First-principles data

a single Mo adatom on one layer of pseudomorphic Zn on Cu(100) by DFT (PBEsol) (remark: not checked against measurements; the adatom is metastable, as it's lower once it enters or rearranges the surface; the adatom is partly embedded, or the surface buckles under it; the added element's arrangement is assumed) => lowest hopping diffusion barrier 0.421 eV
single adatom of W on the Ru(0001) substrate capped with one pseudomorphic Ag layer by DFT (PBEsol) (remark: not checked against measurements; the adatom is metastable, as it's lower once it enters or rearranges the surface; the added element's arrangement is assumed) => lowest hopping diffusion barrier 0.030 eV
single cobalt adatom on cobalt (0001) with titanium on a quarter of the top-layer lattice sites by r2SCAN+rVV10 (remark: not checked against measurements; the added element's arrangement is assumed) => lowest hopping diffusion barrier 0.842 eV
single Ir adatom on Ir(111) under 3% biaxial compressive strain by DFT (PBEsol) (remark: not checked against measurements) => lowest hopping diffusion barrier 0.342 eV
single Ru adatom on Mo(110) with Pd in a quarter of its top layer by RPBE (remark: not checked against measurements; the added element's arrangement is assumed) => lowest hopping diffusion barrier 1.216 eV, exchange diffusion barrier with a surface atom 0.760 eV
a single Cu adatom on Ta(110) under 3% of biaxial tension by RPBE (remark: not checked against measurements) => lowest hopping diffusion barrier 0.297 eV
single Cu adatom on W(110) with Ir in a quarter of its top layer by r2SCAN+rVV10 (remark: not checked against measurements; the added element's arrangement is assumed) => lowest hopping diffusion barrier 0.421 eV